Computed values

[r2SCAN and r2SCAN+rVV10] MgGa2Te3Se in P1 (remark: signs depend on the cell's orientation): electrons' part of the Pockels coefficient (r41) = 4.25 pm/V, electrons' part of the Pockels coefficient (r52) = 4.18 pm/V, electrons' part of the Pockels coefficient (r63) = 4.44 pm/V, electrons' part of the Pockels coefficient (r23) = 1.18 pm/V, electrons' part of the Pockels coefficient (r51) = -1.04 pm/V, electrons' part of the Pockels coefficient (r13) = -1.14 pm/V
[HSE06 with spin–orbit coupling] C10H16O10Zn in P-1, holes (remark: The holes are so heavy that they may hop rather than move in bands, which the calculation assumes): highest power factor over relaxation time (300 K) = 4.8 ×10¹⁰ W/(m K² s), highest power factor over relaxation time (600 K) = 6.2 ×10¹⁰ W/(m K² s), highest power factor over relaxation time (900 K) = 5.7 ×10¹⁰ W/(m K² s)